First-principles data

When F at the coincidence interface of Al(111) with Ti-terminated TiN(111) (one solute atom per 0.90 nm², matched at 13:12 surface cells, rotated by 16.1°, TiN strained by -1.7% and -1.7%) is calculated with RPBE (remark: not checked against measurements; an idealized interface, with no sites tried inside the TiN), the segregation energy from its most stable form, off the lattice sites beside an empty Al site, in bulk Al (negative if bound) (most stable site) is -0.72 eV.